First-principles data

GeTaP$_3$O$_{12}$ (space group R3c, #161) by DFT (r2SCAN) -> electric field gradient (EFG) V$_{zz}$ at germanium nuclei -0.142 ×10²¹ V/m², Ge quadrupolar asymmetry parameter η$_Q$ 0.00, Ge NQCC (absolute value) 0.673 MHz, highest nuclear quadrupole resonance frequency of germanium 0.112 MHz, electric field gradient (EFG) V$_{zz}$ at tantalum nuclei 10.7 ×10²¹ V/m², Ta quadrupolar asymmetry parameter η$_Q$ 0.00
Cs3RhH6 (space group Fm-3m) by DFT (r2SCAN) -> electric field gradient (EFG) V$_{zz}$ at rhodium nuclei 0.00 ×10²¹ V/m², electric field gradient (EFG) V$_{zz}$ at hydrogen nuclei 1.14 ×10²¹ V/m², H quadrupolar asymmetry parameter η$_Q$ 0.00, H NQCC (absolute value) 0.079 MHz, highest nuclear quadrupole resonance frequency of hydrogen 0.059 MHz
PtRh$_2$V (space group Ama2, #40) by DFT (r2SCAN) -> electric field gradient (EFG) V$_{zz}$ at vanadium nuclei -1.65 ×10²¹ V/m², V quadrupolar asymmetry parameter η$_Q$ 0.17, V NQCC (absolute value) 2.07 MHz, highest nuclear quadrupole resonance frequency of vanadium 0.443 MHz
Cu$_4$Ni$_3$Ge$_2$ (space group P-62m, #189) by DFT (r2SCAN) -> electric field gradient (EFG) V$_{zz}$ at nickel nuclei 3.28 ×10²¹ V/m², Ni quadrupolar asymmetry parameter η$_Q$ 0.74, Ni NQCC (absolute value) 12.8 MHz, highest nuclear quadrupole resonance frequency of nickel 6.98 MHz, electric field gradient (EFG) V$_{zz}$ at germanium nuclei 8.03 ×10²¹ V/m², Ge quadrupolar asymmetry parameter η$_Q$ 0.00
PaNH$_2$ (space group Pmmn, #59) by DFT (r2SCAN) -> electric field gradient (EFG) V$_{zz}$ at nitrogen nuclei 0.71 ×10²¹ V/m², N quadrupolar asymmetry parameter η$_Q$ 0.23, N NQCC (absolute value) 0.352 MHz, highest nuclear quadrupole resonance frequency of nitrogen 0.284 MHz, electric field gradient (EFG) V$_{zz}$ at hydrogen nuclei -0.48 ×10²¹ V/m², H quadrupolar asymmetry parameter η$_Q$ 0.60
Y3SbP2 (space group P-3m1) by DFT (r2SCAN) -> electric field gradient (EFG) V$_{zz}$ at antimony nuclei -1.96 ×10²¹ V/m², Sb quadrupolar asymmetry parameter η$_Q$ 0.00, Sb NQCC (absolute value) 25.8 MHz, highest nuclear quadrupole resonance frequency of antimony 7.74 MHz, electric field gradient (EFG) V$_{zz}$ at phosphorus nuclei -0.41 ×10²¹ V/m², P quadrupolar asymmetry parameter η$_Q$ 0.00
C$_{13}$H$_{15}$ClN$_2$O$_6$ (space group P2$_1$, #4) by r²SCAN+rVV10 -> electric field gradient (EFG) V$_{zz}$ at chlorine nuclei 36.6 ×10²¹ V/m², Cl quadrupolar asymmetry parameter η$_Q$ 0.14, Cl NQCC (absolute value) 72.4 MHz, highest nuclear quadrupole resonance frequency of chlorine 36.3 MHz
Cs$_4$H$_2$ClF (space group Imma, #74) by r²SCAN+rVV10 -> electric field gradient (EFG) V$_{zz}$ at chlorine nuclei -0.27 ×10²¹ V/m², Cl quadrupolar asymmetry parameter η$_Q$ 0.28, Cl NQCC (absolute value) 0.539 MHz, highest nuclear quadrupole resonance frequency of chlorine 0.273 MHz, electric field gradient (EFG) V$_{zz}$ at fluorine nuclei 0.179 ×10²¹ V/m², F quadrupolar asymmetry parameter η$_Q$ 0.69